Calculated properties

HSE gives orthorhombic LiS·H₂O (Immm) a computed least direct gap of 3.60 eV.

HSE predicts that hexagonal rubidium vanadium iodide RbVI₃ (P6₃/mmc) has a computed least direct gap of 3.70 eV.

r²SCAN gives monoclinic potassium lanthanum bismuth selenide KLa₅Bi₂Se₆ (C2) a computed least direct gap of 1.24 eV.

HSE predicts that rhombohedral silver rhodium selenide AgRhSe₂ (R-3m) has a computed least direct gap of 1.25 eV.

HSE predicts that tetragonal CaF₇Sb (P4₂/m) has a computed least direct gap of 6.45 eV.

HSE gives hexagonal lutetium aluminum oxide LuAlO₃ (P6₃cm) a computed least direct gap of 5.59 eV, a density of 7.39 g/cm³ and an energy above competing phases of 66 meV/atom. Experiment gives LuAlO3 (perovskite, Pnma) a density of 8.34 g/cm³ (single crystal).

HSE predicts that hexagonal calcium mercury fluoride CaHg₂F₆ (P-62m) has a computed least direct gap of 3.72 eV.

HSE predicts that double perovskite Ca2MnReO6 (P21/c) has a computed least direct gap of 1.30 eV.